Computed values

dissociative electron attachment to gas-phase Mo(OAc)3 producing Mo(OAc)2⁻ and OAc / ωB97M-V//ωB97X-D3(BJ) (remark: not checked against measurements; a ground state's spin is unsure) / thermochemical threshold energy at 0 K: 4.05 eV
electron ionization of gaseous CF3CHO with neutral loss of CF3 to leave HCO⁺ and 2 free electrons, parent molecule: trifluoroacetaldehyde / ωB97M-V//ωB97X-D3(BJ) / thermochemical threshold energy at 0 K: 11.75 eV
gas-phase dissociative electron attachment e⁻ + Te(OEt)2 → Te(OEt) + OEt⁻ / r²SCAN-D4//ωB97X-D3(BJ) (remark: not checked against measurements) / thermochemical threshold energy at 0 K: 0.67 eV
gas-phase dissociative ionization e⁻ + InH2(iPr) → InH(iPr)⁺ + H + 2 e⁻ / r²SCAN-D4//ωB97X-D3(BJ) (remark: not checked against measurements) / thermochemical threshold energy at 0 K: 8.96 eV